Computed values

gas-phase dissociation SiCl2(NEtMe) → SiCl(NEtMe) + Cl | ωB97M-V//ωB97X-D3(BJ) (remark: not checked against measurements) | BDE(0 K) 2.59 eV
gas-phase dissociation Ta(O)Me2 → Ta(O)Me + CH3 | ωB97M-V//ωB97X-D3(BJ) (remark: not checked against measurements; spin-contaminated) | BDE(0 K) 3.37 eV
the gas-phase dissociation TaH2F3 → TaHF3 + H | r²SCAN-D4//ωB97X-D3(BJ) (remark: not checked against measurements) | BDE(0 K) 2.83 eV
gas-phase dissociation InMe2(hfac) → InMe(hfac) + CH3, hfac: hexafluoroacetylacetonato | ωB97M-V//ωB97X-D3(BJ) (remark: not checked against measurements) | BDE(0 K) 2.86 eV
gas-phase dissociation Rh(MeCp)(CO) → Rh(CO) + MeCp | ωB97M-V//ωB97X-D3(BJ) (remark: not checked against measurements; a ground state's spin is unsure) | BDE(0 K) 2.83 eV
gas-phase dissociation WPhCl5 → WPhCl4 + Cl | PBE0-D3(BJ)//ωB97X-D3(BJ) (remark: not checked against measurements) | BDE(0 K) 1.86 eV
gas-phase dissociation SiCpCl2 → SiCl2 + Cp | B2GP-PLYP-D3(BJ)//ωB97X-D3(BJ) (remark: not checked against measurements) | BDE(0 K) 1.38 eV
H atom loss from gaseous FeH2(CO)2 to form FeH(CO)2 | CCSD(T)//ωB97X-D3(BJ) (remark: not checked against measurements; some of this molecule's thresholds have a large triples correction; a ground state's spin is unsure) | BDE(0 K) 2.64 eV
the gas-phase dissociation Sn(OH)(OiPr) → Sn(OiPr) + OH | B2GP-PLYP-D3(BJ)//ωB97X-D3(BJ) (remark: not checked against measurements) | BDE(0 K) 4.08 eV
unimolecular gas-phase decomposition of ReO2(NH2) to ReO2 + NH2 | PBE0-D3(BJ)//ωB97X-D3(BJ) (remark: not checked against measurements) | BDE(0 K) 4.56 eV
the gas-phase dissociation HfH(NMe2)3 → HfH(NMe2)2 + NMe2 | r²SCAN-D4//ωB97X-D3(BJ) (remark: not checked against measurements) | BDE(0 K) 4.03 eV
Cl atom loss from gaseous ICl3 to form ICl2 | PBE0-D3(BJ)//ωB97X-D3(BJ) (remark: not checked against measurements) | BDE(0 K) 1.61 eV
H atom loss from gaseous SiH(OH)3 to form Si(OH)3 | B2GP-PLYP-D3(BJ)//ωB97X-D3(BJ) (remark: not checked against measurements) | BDE(0 K) 4.04 eV
O atom loss from gaseous SeO2Br2 to form SeOBr2 | r²SCAN-D4//ωB97X-D3(BJ) (remark: not checked against measurements) | BDE(0 K) 2.35 eV
the gas-phase dissociation SnH2F → SnH2 + F | B2GP-PLYP-D3(BJ)//ωB97X-D3(BJ) (remark: not checked against measurements) | BDE(0 K) 3.83 eV
Cl atom loss from gaseous RhCl2(NH2) to form RhCl(NH2) | r²SCAN-D4//ωB97X-D3(BJ) (remark: not checked against measurements; a ground state's spin is unsure) | BDE(0 K) 3.19 eV
unimolecular gas-phase decomposition of FeBr(CO) to FeBr + CO | ωB97M-V//ωB97X-D3(BJ) (remark: not checked against measurements; a ground state's spin is unsure) | BDE(0 K) 1.60 eV
gas-phase dissociation Sr(C5Me5)2 → Sr(C5Me5) + C5Me5 | ωB97M-V//ωB97X-D3(BJ) (remark: not checked against measurements) | BDE(0 K) 3.46 eV
the gas-phase dissociation SiH(OMe) → Si(OMe) + H | PBE0-D3(BJ)//ωB97X-D3(BJ) (remark: not checked against measurements) | BDE(0 K) 3.01 eV
gas-phase dissociation ZnMeEt → ZnMe + C2H5 | r²SCAN-D4//ωB97X-D3(BJ) (remark: not checked against measurements) | BDE(0 K) 2.64 eV
vapor-phase Al(OSiH3) splitting into one aluminum atom and SiH3O | CCSD(T)//ωB97X-D3(BJ) (remark: not checked against measurements) | BDE(0 K) 5.99 eV
Cl atom loss from gaseous GeCl2I2 to form GeClI2 | B2GP-PLYP-D3(BJ)//ωB97X-D3(BJ) (remark: not checked against measurements) | BDE(0 K) 3.55 eV
the gas-phase dissociation SnCl2(NMe2)2 → SnCl2(NMe2) + NMe2 | B2GP-PLYP-D3(BJ)//ωB97X-D3(BJ) (remark: not checked against measurements) | BDE(0 K) 2.17 eV
gas-phase dissociation Zr(MeCp)2(OMe) → Zr(MeCp)2 + OCH3 | PBE0-D3(BJ)//ωB97X-D3(BJ) (remark: not checked against measurements) | BDE(0 K) 4.59 eV